Simulation summary

HSE gives BBaBiO4 [C2/m] a calculated smallest direct band-gap energy E_g,dir of 4.62 eV, a calculated band gap with SOC of 4.02 eV and a calculated lowest direct energy gap with spin–orbit effects of 4.48 eV.